Crystal	Symmetry	Functional	r.m.s. velocity on the Fermi surface [10⁵ m/s]	Plasma energy along the a direction [eV]	ħω_p,b [eV]	Plasma energy along the c direction [eV]
Cu₃SiAsSe₃	Pmn2₁	r2SCAN	3.39	3.02	3.10	1.68
Sc₃Se₃S	I4₁32	r2SCAN	3.83	2.70	2.70	2.70
Lu2CN	R-3m	r2SCAN	5.05	5.06	5.06	3.89
HfNbC₂	R-3m	r2SCAN	7.11	5.75	5.75	6.03